DFT results

| Crystal | Symmetry | Case | Method | Remark | Result |
|---|---|---|---|---|---|
| cubic La7Zr | Fm-3m | - | DFT-LDA | - | density of states within about 0.4 eV of the Fermi level 1.653 states/eV per atom |
| orthorhombic Hf3TiC4 | Pmmm | - | LAK | - | density of states within about 0.4 eV of the Fermi level 0.118 states/eV per atom |
| Mg7Y3Ru | P63/mmc | - | HSE06 hybrid DFT | - | density of states within about 0.4 eV of the Fermi level 0.518 states/eV per atom |
| monoclinic NiAgCu2Al6 | Cm | neutral Al-site vacancy (site 4 of 6), 30-atom cell | r2SCAN+rVV10 | - | density of states within about 0.4 eV of the Fermi level 0.214 states/eV per atom |
| tetragonal Nb3B2 | P4/mbm | - | AM05 | - | density of states within about 0.4 eV of the Fermi level 0.317 states/eV per atom |
| tetragonal BaZnIn3 | I4mm | Mg substituting for Zn, 1 in 5 | r2SCAN+D3(BJ) | - | density of states within about 0.4 eV of the Fermi level 0.344 states/eV per atom |
| monoclinic Au6Cu2Ga | C2/m | - | DFT-LDA | - | density of states within about 0.4 eV of the Fermi level 0.288 states/eV per atom |
| hexagonal Mn2AsSb | P-6m2 | Bi substituting for Sb, 25% Bi | DFT (PBEsol) | - | density of states within about 0.4 eV of the Fermi level 0.731 states/eV per atom; spin polarisation near the Fermi level -26.72 %; net spin moment of the cell 21.98 μB; largest spin moment on one atom 2.829 μB |
| rhombohedral Ag5Cu4 | R3 | - | MS0 | - | density of states within about 0.4 eV of the Fermi level 0.285 states/eV per atom |
| Sr10Bi4O3 | I4/mmm | neutral Sr vacancy (site 2 of 4), 34-atom cell | r2SCAN+D3(BJ)+SOC | doubtful | density of states within about 0.4 eV of the Fermi level 0.310 states/eV per atom |
| trigonal HfNbPtS6 | P3m1 | neutral Pt-on-S antisite defect (site 6 of 6), 36-atom cell | rMS-RPBEl | - | density of states within about 0.4 eV of the Fermi level 0.284 states/eV per atom |
| triclinic W2Si10C11N | P1 | - | HISS | - | density of states within about 0.4 eV of the Fermi level 0.190 states/eV per atom |
| orthorhombic Pd3S | Cmcm | Bi substituting for Pd (9-fold site), 1 in 24 | r2SCAN+SOC | - | density of states within about 0.4 eV of the Fermi level 0.514 states/eV per atom |
| Ba3AlSb2O9 | P-3m1 | N substituting for O (next to 2 Sb), 1 in 18 | r2SCAN meta-GGA | - | density of states within about 0.4 eV of the Fermi level 0.039 states/eV per atom |
| YZr2Zn9 | C2/m | Ta substituting for Zr, 1 in 6 | r2SCAN meta-GGA | - | density of states within about 0.4 eV of the Fermi level 0.599 states/eV per atom |
| 6H-barium ruthenium trioxide | P6_3/mmc | Sb substituting for Ru (site 2 of 2), 1 in 6 | r2SCAN+rVV10 | - | density of states within about 0.4 eV of the Fermi level 0.587 states/eV per atom |
| monoclinic W3TaNb2Pt6 | C2/m | - | r2SCAN meta-GGA | - | density of states within about 0.4 eV of the Fermi level 0.629 states/eV per atom; energy of mixing from WNbPt2 and WTaPt2 in the Cmmm structure -0.685 meV/atom |
| tetragonal MgTiPd | P4/nmm | Nb substituting for Ti, 1 in 8 | v2-sregTM | - | density of states within about 0.4 eV of the Fermi level 0.566 states/eV per atom |
| monoclinic La3Y3P2As4 | C2 | - | r2SCAN-L | - | density of states within about 0.4 eV of the Fermi level 0.095 states/eV per atom |
| cubic LaCu7O12 | Im-3 | neutral La-on-Cu antisite defect (6-fold site), 40-atom cell | SOGGA11 | - | density of states within about 0.4 eV of the Fermi level 0.358 states/eV per atom |
| rhombohedral Al2PAs | R-3m | - | optB88-vdW | - | density of states within about 0.4 eV of the Fermi level 0.324 states/eV per atom |
| cubic Rh2CuSi | Fm-3m | - | DFT (PBEsol) | - | density of states within about 0.4 eV of the Fermi level 0.462 states/eV per atom |
| Ga4AlAsSb4 | R3m | - | DFT-LDA | - | density of states within about 0.4 eV of the Fermi level 0.053 states/eV per atom |
| tetragonal LaYPd2 | P4/mmm | neutral H in an interstitial position, 32-atom cell | vdW-DF2 | - | density of states within about 0.4 eV of the Fermi level 0.815 states/eV per atom |